Pd2Ni3Sn2 (R-3m) was studied in r2SCAN, where its theoretical VBM–CBM gap equals 0.0 eV.

Within HSE06, Al₂ZnSeTe₃ (P1) is found to have a theoretical minimum vertical band gap of 2.524 eV.

Within PBEsol, Sn₃Cd₃Se₂Te₄ (C2/m) is found to have an E_form of -0.3 eV per atom.

Within r²SCAN+rVV10, WMo2STe4Se (Cm) is found to have an average distance d_avg from Se to the 3 nearest atoms of 2.539 Å and an average distance d_avg from Te to the 3 nearest atoms of 2.716 Å.

indium(III) antimonide (Cmcm) ((010) biaxial strain, ε = +2.4%) was studied in PBEsol (remark: doubtful: it relaxed to a cell whose proportions differ from the given one's by over 8%), where its density of states within about 0.4 eV of the Fermi energy equals 0.397 states/eV per atom, its strain energy Es equals 9.602 meV per atom and its mean in-plane stress σ∥ (positive = tensile) equals 1.980 GPa.

Within MACE-MPA-0 (machine-learned potential), bismuth oxytelluride (I4/mmm) is found to have a volume per atom of 21 Å³/atom.

Within r2SCAN, RbK3N4F2 (Cm) is found to have a density of states within about 0.4 eV of the Fermi energy of 0.386 states/eV per atom, a highest Γ-point phonon frequency of the simulation cell of 1942 cm^-1 and a mixing enthalpy with respect to C2/m K₂N₂F and C2/m Rb₂N₂F of 3.526 meV per atom.

Ta3ZrW2 (P4/mmm) (+3% uniaxial strain along [001], other dimensions held) was studied in EAM (force field), where its strain energy Es equals 11.19 meV per atom and its uniaxial stress σ (positive in tension) equals 6.348 GPa.